First-principles data

formula	symmetry	method	remark	magnetic moment [μB/atom]
beta-NaFeO2-type lithium indium disulfide	-	DFT (r2SCAN)	-	0.0
NiSbO$_4$	Cmmm, orthorhombic	DFT (r2SCAN)	-	0.2
Zn$_2$Cd$_2$TeSe$_3$	C2, monoclinic	DFT (r2SCAN)	-	0.0
ordered Sn$_{0.5}$Ge$_{0.5}$O$_2$	I4$_1$md, tetragonal	r2SCAN+rVV10	-	0.0
BaLa2PtO5	P4/mbm	DFT (r2SCAN)	-	0.0
Rb2Hg3Sn2S8	P21/c	r2SCAN+rVV10	-	0.0
EuB$_2$S$_4$	P2$_1$/c, monoclinic	DFT (r2SCAN)	the magnetic order is undecided	1.0
PbSc$_3$O	Pm-3m, cubic	r2SCAN+rVV10	-	0.0
CuTmO$_2$	R-3m, rhombohedral	DFT (r2SCAN)	4f moments left out	0.0
Ca2Cu3AlGe4	C222	DFT (r2SCAN)	-	0.0
Re7Ni9	I4/mmm	DFT (r2SCAN)	the magnetic order is undecided	0.2
tri-α-PbO2-type zinc tantalate	-	r2SCANh	-	0.0
nickel(II) metaphosphate (NiP$_2$O$_6$)	C2/c, monoclinic	r2SCAN+U	-	0.0
Ni$_4$NaP$_2$	P4$_2$/mnm, tetragonal	DFT (r2SCAN)	-	0.0
In4RhPr	Pmma, orthorhombic	r2SCAN+rVV10	4f moments left out	0.0
L12 Pt3Sn	Pm-3m	r2SCAN+rVV10	-	0.0
Zr8C4N3	P4332	r2SCAN+rVV10	-	0.0
B27 CuY	-	r2SCAN+rVV10	-	0.0
CoAuO2	P63/mmc	DFT (r2SCAN)	-	0.0
(CS2)(S12)	R-3m	HSE06+D3	-	0.0
ordered Mg$_{0.25}$Cd$_{0.75}$S	P-43m, cubic	HSEsol	-	0.0
Ba2NiSi3	P-62m	DFT (r2SCAN)	-	0.0
Zn2InPN4	I-4	r2SCAN+rVV10	-	0.0
PdRhSr4	C2/c, monoclinic	DFT (r2SCAN)	-	0.0
V6NiGe	Pm-3	DFT (r2SCAN)	-	0.4
Lu3Pt2Ga9	Imm2	DFT (r2SCAN)	-	0.0
IrHo$_6$O$_{12}$	R-3, rhombohedral	DFT (r2SCAN)	4f moments left out; the magnetic order is undecided	0.2
Mg2CdS3	Cmc21	r2SCAN+rVV10	-	0.0
UPu6O12	R-3	DFT (r2SCAN)	-	1.6
MgBi$_4$Te$_7$	P-3m1, trigonal	hybrid DFT (HSE06)	-	0.0
SnBa$_4$Sb	I4$_1$/amd, tetragonal	DFT (r2SCAN)	-	0.2
PuGe$_3$	Pm-3m, cubic	DFT (r2SCAN)	-	0.0